DFT results

- HgSbAs (11-20) (P3m1, No. 156), 21.8 Å thin film: r2SCAN+SOC electron work function 4.32 eV
- La2CoPdC (P4/mmm), Zn substituting for Pd, 1 in 6: r2SCAN-L (remark: doubtful: it includes the strain energy of another functional's geometry) energy of substitution 0.86 eV